Simulation summary

compound & space group & case & method & remark & work function [eV] \\
\hline
Hf$_{3}$TaSe$_{4}$Te$_{4}$ & Cm, #8 & two-dimensional (2D) nanosheet, 2-layer & rev-vdW-DF2 & - & 4.93 \\
Fe$_{3}$In(10-10) surface & P6$_{3}$/mmc, #194 & slab thickness = 9.3 Å & DFT-r2SCAN & - & 4.34 \\
CoRh2Te4 & - & (001) film, about 12 Å thick (on the ordered crystal's own axes) & DFT-r2SCAN & doubtful & 4.71 \\
IrBiSb(100) surface & P2$_{1}$/c, #14 & slab thickness = 12.2 Å & DFT-r2SCAN & doubtful & 4.56 \\
BaPd$_{2}$GaSb(100) surface & P4/nmm, #129 & slab thickness = 6.9 Å & DFT (LDA) & - & 3.36 \\
NbWMo$_{2}$C$_{2}$(001) surface & P2$_{1}$, #4 & slab thickness = 12.1 Å & r2SCAN+D3(BJ) & - & 3.90 \\
CaIrGa3 & I4mm & (100) surface, 4.2 Å film & r2SCAN+SOC & - & 3.42 \\
Pt2AuSn4 & R-3m & (0001) surface, 9.2 Å film & DFT-r2SCAN & - & 4.08 \\
Mn$_{2}$Zn$_{5}$ & - & (001)-oriented slab, film thickness ca. 10 Å, Miller–Bravais indices {11-23} in the underlying hexagonal lattice & DFT (LDA) & not the ground state & 3.50 \\
NiWP$_{2}$(10-10) surface & P6$_{3}$/mmc, #194 & slab thickness = 8.6 Å & HSEsol & - & 5.16 \\
InSnBi(100) surface & I4mm, #107 & slab thickness = 3.6 Å & SOGGA & - & 3.96 \\
NaPdTl$_{2}$F$_{6}$(100) surface & I4/mmm, #139 & slab thickness = 8.9 Å & DFT-r2SCAN & - & 5.52 \\
TiIrCoGe(100) surface & I-4m2, #119 & slab thickness = 3.8 Å & vdW-DF-cx & - & 3.39 \\
Sc6RuGa2 & P-62m & (10-10) surface, 19.8 Å film & DFT (LDA) & - & 2.95 \\
La$_{5}$Pt$_{2}$(001) surface & C2/c, #15 & slab thickness = 7.2 Å & DFT-r2SCAN & - & 2.85 \\
CrRh$_{2}$(010) surface & Cmcm, #63 & slab thickness = 6.8 Å & DFT-PBEsol & - & 5.10 \\
Hf$_{2}$TiSe$_{6}$ & - & substitutional vanadium impurity at the Ti site in a sheet, 1/4 substitution & HSE12s & - & 6.32 \\
Li$_{2}$CdTl(110) surface & F-43m, #216 & slab thickness = 9.5 Å & r2SCAN+D4 & - & 3.96 \\
Pd$_{4}$CuSn(010) surface & C2/m, #12 & slab thickness = 8.6 Å & BEEF-vdW & - & 4.72 \\
CaNbRh$_{2}$ & - & (110)-oriented slab, about 9 Å thick, orientation given in the ordered crystal's axes, with strontium in place of the outermost calcium & HISS & - & 3.24 \\
In3Ga3SSe5 & - & Pb substituting for Ga (next to 1 In, 2 S and 1 Se) in a sheet, 1 in 9 & DFT-r2SCAN & - & 5.08 \\
Ir$_{3}$Co$_{4}$(11-20) surface & R-3m, #166 & slab thickness = 6.6 Å & r2SCAN+rVV10 & - & 4.66 \\
Zr$_{6}$C$_{3}$N$_{2}$(110) surface & C2/m, #12 & slab thickness = 4.7 Å & DFT-r2SCAN & - & 2.96 \\
ordered Hf$_{0.5}$Zr$_{0.5}$Ag(110) surface & P4mm, #99 & slab thickness = 12.1 Å & DFT-PBEsol & - & 4.23 \\